With LDA on r2SCAN+rVV10 geometries, we obtain for a slab model of the tetragonal ZrO2 (101) surface (P42/nmc, free-standing, 3 cation layers) (planes indexed using lattice constants 3.6, 3.6, 5.2 Å, after adsorption of 4 H2O on each face of the 45 Å² cell) (remark: the same calculation in r2SCAN+rVV10 missed its lab check) a specific surface energy (mean of both faces, relative to the crystal and free H2O at 0 K) of -0.66 J/m² and a ΔE_ads per H2O vs. the bare slab (exothermic if negative) of -1.463 eV. Calculations on a free-standing (100) film of 6 cation layers cut from monoclinic (P21/c) HfO2 (with 2 × (O replaced by NH) on each face per 27 Å² cell) with PBEsol on r2SCAN+rVV10 geometries (remark: not checked against measurements) yield a specific surface energy (mean of both faces, relative to the crystal and free NH3 and H2O at 0 K) of 2.67 J/m², an energy measured from bulk monoclinic (P21/c) and reservoirs of free NH3 and H2O at 0 K of 754.7 meV per cation and a ΔE per O → NH substitution vs. the bare slab (NH3 in, H2O out, negative if favorable) of 0.723 eV. With PBEsol on r2SCAN+rVV10 geometries, we obtain for a free-standing (110) film of 3 cation layers cut from non-polar orthorhombic (Pbcn) Hf0.5Zr0.5O2 (indexed on a 5.0 × 5.7 × 5.2 Å cell, Hf and Zr in alternate planes, bare) (remark: not checked against measurements) a specific surface energy (mean of both faces) of 1.39 J/m², a relative energy with the bulk monoclinic (P21/c) phase set to zero of 716.1 meV per cation, an E_rel of the parent crystal (reference: bulk monoclinic P21/c) of 146.6 meV per cation and an absolute value of the vacuum-level discontinuity across the film of 0.00 eV.